Simulation summary

TASK gives interstitial H near the interface of pseudomorphic In0.5Ga0.5As on InP(001) (7.0 Å into the InP from interface 1, bonded to 1 P at charge +1, bonded to 1 In at charge -1) (remark: one site in one model; its depth differs with its charge; the same calculation in HSE06 missed its lab check) an effective correlation energy U (charge 0) of -0.73 eV. HSE06 hybrid DFT predicts that a Re(Zn) center in zinc-blende ZnSe (space group F-43m) has an emission width at 300 K (electron capture at charge +2) of 0.27 eV. PBE0-D3(BJ)//ωB97X-D3(BJ) gives the product complex of the gas-phase protolysis Ir(CH2CHCHCH2)Cp + N2H4 → Ir(CH2CHCHCH2)(NH2NH) + CpH (singlet) (remark: not checked against measurements) an enthalpy at 298 K relative to the separated reactants of 67.5 kJ/mol. r²SCAN+rVV10 gives the reaction SnH3* + H* → SnH2* + H2(g) (elimination from an adsorbed fragment; the group's H leaves with the other site's H) at two bonded surface atoms (Ge-SnH3 and Ge-H) on otherwise H-covered Si(110) (1.25 nm² cell) (remark: the path's product lies well above the lowest) a zero-point correction to the reaction energy (to the separated products) of -0.13 eV. r²SCAN+rVV10//rev-vdW-DF2 gives CH4 adsorbed on Ru(10-15) precovered with 7.4 CH3 per nm² (1.35 nm² cell) (remark: the same calculation in rev-vdW-DF2 missed its lab check on clean surfaces) an adsorption energy (negative if bound) of -0.22 eV and a change in adsorption energy from the clean surface (positive if weaker) of 0.22 eV. r2SCAN meta-GGA predicts that an O atom (bonded to 1 Ga and 2 Zn; 1.85 Å from the defect) at interstitial H (charge +1; as a hydroxyl; nearest metals Zn at 2.2 Å, Zn at 2.4 Å, In at 2.6 Å, Zn at 2.6 Å and Ga at 2.9 Å) in amorphous indium gallium zinc oxide with an atomic ratio of In:Ga:Zn = 1:3:2 (remark: not checked against measurements; a learned potential made the glass; without the cell's charged background, about 0.2 eV higher per unit of positive charge; with the core hole its sign may differ) has an initial-state O 1s binding-energy shift (relative to its element's mean in the defect-free film) of 0.35 eV and an initial-state O 1s binding-energy shift (relative to the same atom without the defect) of 0.58 eV. rev-vdW-DF2 predicts that an ordered monolayer of the thiol C12H26S (R-SH → RS* + ½ H2, R = dodecyl) on Ta-terminated (0001) face of θ-TaN (3.84 molecules per nm², 2 per cell) (remark: this kind of calculation missed its lab check; such tilts were far too large) has a mean tilt of the tails from the surface normal of 48 degrees. r2SCAN meta-GGA gives a Cd(Ge) center in argutite (GeO₂) (in its lowest form at each charge) (remark: not checked against measurements) a relaxation volume (charge -2, Fermi level at the valence band top) of 16.2 Å³, a relaxation volume (charge -2, Fermi level at the conduction band bottom) of -0.3 Å³, a slope of the formation energy with tensile biaxial strain in the (001) plane (charge -2, Fermi level at the valence band top) of -278 meV/% and a slope of the formation energy with tensile strain under uniaxial stress along [100] (charge -2, Fermi level at the valence band top) of -73 meV/%.